DFT results

At the PBEsol+D3(BJ) level, Pb at the Ga position (site 2 of 3) in AlGa3In2P6 [Pm] (1/6 substitution) shows a computed occupied-unoccupied gap of 0.000 eV.

At the DFT (r2SCAN) level, Al8CdMn3Si [P1] (dopants close together) (remark: doubtful: the moment doesn't fit the electron count, so bands are partly filled on this k-mesh) shows a computed occupied-unoccupied gap of 0.000 eV.

At the SOGGA level, a neutral Bi vacancy in Bi2Ca3Sb [P-31m] (simulation box of 36 atoms) shows a computed occupied-unoccupied gap of 0.000 eV.

According to BLYP+D3, ordered In0.5Ga0.5P0.25As0.75 [Pm] has a computed occupied-unoccupied gap of 0.017 eV.

According to DD-r2SCANH, Fe at the Si position in Mg2O4Si [P-3m1] (1/6 substitution) has a computed occupied-unoccupied gap of 2.799 eV, a cell spin magnetic moment of 4 Bohr magnetons and a highest spin moment of any atom of 3.815 Bohr magnetons.

At the HSE12 level, a neutral Te vacancy in TeTi [I41md] (simulation box of 36 atoms) shows a computed occupied-unoccupied gap of 0.025 eV.

At the DFT-PBEsol level, a neutral interstitial H atom in As2B5P2Sb [R3m] (simulation box of 30 atoms) shows a computed occupied-unoccupied gap of 0.000 eV.

According to hybrid DFT (HSE06), a neutral F vacancy (site 1 of 2) in F4H4O2RbV [C2/c] (simulation box of 24 atoms) has a computed occupied-unoccupied gap of 0.962 eV, a cell spin magnetic moment of 5 Bohr magnetons and a highest spin moment of any atom of 2.696 Bohr magnetons.

According to DFT-PBEsol, Hf4O [R-3] has a computed occupied-unoccupied gap of 0.000 eV.

According to DD-RSH-CAM, S at the I position in IORb3 [P63/mmc] (1/6 substitution) (remark: doubtful: the k-mesh, or the interpolation on it, may be too coarse) has a computed occupied-unoccupied gap of 2.545 eV.

At the DFT-PBEsol level, a neutral As vacancy (site 7 of 8) in ordered In0.625Al0.375As [Cm] (simulation box of 32 atoms) shows a computed occupied-unoccupied gap of 0.000 eV.

At the hybrid DFT (HSE06) level, Sn at the Ga position in ordered In0.75Ga0.25As [P3m1] (1/4 substitution) shows a computed occupied-unoccupied gap of 0.000 eV.

At the HSE06+D3(BJ) level, Sb at the Se position (site 2 of 4) in ordered In0.25Ga0.75Se [Pmm2] (1/16 substitution) shows a computed occupied-unoccupied gap of 0.000 eV.

At the hybrid DFT (HSE06) level, Se at the C position (site 7 of 8) in 24R-CSi (x_Se = 12.5%) shows a computed occupied-unoccupied gap of 0.000 eV.

At the HLE16 level, a neutral In antisite on the As site (site 2 of 3) in ordered In0.2Al0.8As0.6Sb0.4 [Cm] (simulation box of 30 atoms) shows a computed occupied-unoccupied gap of 0.000 eV.

At the optB88-vdW level, a neutral Ge vacancy in GeIrP [Pmn21] (simulation box of 24 atoms) shows a computed occupied-unoccupied gap of 0.166 eV.

At the hybrid DFT (HSE06) level, a neutral In vacancy in ordered In0.5Ga0.5F3 [P-31c] (simulation box of 48 atoms) shows a computed occupied-unoccupied gap of 3.357 eV, a cell spin magnetic moment of 3 Bohr magnetons and a highest spin moment of any atom of 0.488 Bohr magnetons.

At the BEEF-vdW level, Cu at the Fe position in FeIn2Se4 [I-4] (1/5 substitution) shows a computed occupied-unoccupied gap of 0.000 eV.

At the DFT-PBEsol level, Bi at the S position (next to 1 Co and 3 Cr) in CoCr4GaS8 [F-43m] (1/32 substitution) (remark: doubtful: the moment doesn't fit the electron count, so bands are partly filled on this k-mesh) shows a computed occupied-unoccupied gap of 0.000 eV.

At the HSEsol level, Ge substituting for Ga (site 3 of 5) in Ga5Al2P3Sb4 [Cm] (1 in 15) shows a computed occupied-unoccupied gap of 0.000 eV.

According to hybrid DFT (HSE06), a neutral O vacancy in AlO6Pb2Ta [R-3] (simulation box of 40 atoms) has a computed occupied-unoccupied gap of 1.619 eV.

At the rVV10 level, Pb at the Ga position (site 3 of 8) in ordered GaTe0.5Se0.375S0.125 [P1] (1/16 substitution) (remark: doubtful: the moment doesn't fit the electron count, so bands are partly filled on this k-mesh) shows a computed occupied-unoccupied gap of 0.000 eV.

According to r2SCAN+D3(BJ)-ATM+SOC, In at the Si position in HfPdSi [Pnma] (1/8 substitution) has a computed occupied-unoccupied gap of 0.000 eV.

At the r2SCAN+D3(BJ) level, a neutral In interstitial in Ga2In5P3Sb4 [Cm] (simulation box of 42 atoms) shows a computed occupied-unoccupied gap of 0.000 eV.

According to DFT (r2SCAN), Cu at the Mo position in Chevrel-phase Mo3Te4 (1/12 substitution) has a computed occupied-unoccupied gap of 0.000 eV.

According to DFT-PBEsol, SiGe [P-6m2] has a computed occupied-unoccupied gap of 0.176 eV.

According to hybrid DFT (HSE06), a neutral Si vacancy (site 1 of 5) in Sn3Si5C2Ge6 [P1] (32-atom cell) has a computed occupied-unoccupied gap of 0.000 eV.

At the WC level, CuO7Rb4Si2 [P-1] shows a computed occupied-unoccupied gap of 0.690 eV.

At the hybrid DFT (HSE06) level, Ba2BiNSr [P4/mmm] shows a computed occupied-unoccupied gap of 0.257 eV.

According to DFT (LDA), As at the S position (next to 1 Th) in BaCs2S4Th [P2/m] (x_As = 25%) has a computed occupied-unoccupied gap of 0.000 eV.

According to PBE0, a neutral Tl vacancy in F3MgTl fluoroperovskite (simulation box of 40 atoms) has a computed occupied-unoccupied gap of 0.000 eV.

According to WC, a neutral Mn vacancy in Mg3MnO4 [Cmmm] (32-atom cell) has a computed occupied-unoccupied gap of 0.000 eV.